DFT results

- Ga3In3S3Se2Te, two-dimensional structure: PBEsol (remark: doubtful: the cell and its end members may not have kept one structure) mixing enthalpy ΔH_mix with respect to InGaSSe and InGaSTe in the same 2D structure -3.197 meV per atom